Computed values

Crystal	Case	Method	Remark	ΔE_B(O 1s, initial state) with respect to the pristine-film O average [eV]	Initial-state O 1s core-level binding energy shift relative to the same atom in the defect-free structure [eV]
amorphous oxide of In and Ga in the atomic ratio 1:2	O atom (bonded to 1 In and 2 Ga; to 2 In and 2 Ga without the defect; 2.91 Å from the defect) at an O vacancy holding one H (charge -1; as H on metal; the missing O was bonded to 2 In and 1 Ga; nearest metals Ga at 1.6 Å, In at 2.4 Å, In at 2.5 Å, Ga at 3.2 Å and Ga at 3.4 Å)	DFT (r2SCAN)	not checked against measurements; a learned potential made the glass; metals trap two of the electrons, and in HSE06 such forms are almost never as stable as charge +1; includes a lasting rearrangement of the glass; without the cell's charged background, about 0.2 eV higher per unit of positive charge; with the core hole its sign may differ	0.29	0.14
amorphous oxide of In and Ga in the atomic ratio 2:1	O atom (bonded to 2 In and 1 Ga; 3.46 Å from the defect) at an O vacancy holding one H (charge -1; as H on metal; the missing O was bonded to 1 In and 2 Ga; nearest metals In at 1.5 Å, Ga at 2.1 Å, Ga at 2.1 Å, In at 3.2 Å and Ga at 3.4 Å)	DFT (r2SCAN)	not checked against measurements; a learned potential made the glass; the structure isn't a minimum in HSE06; it may ionize in a larger cell; metals trap two of the electrons, and in HSE06 such forms are almost never as stable as charge +1; without the cell's charged background, about 0.2 eV higher per unit of positive charge; with the core hole its sign may differ	-0.10	-0.23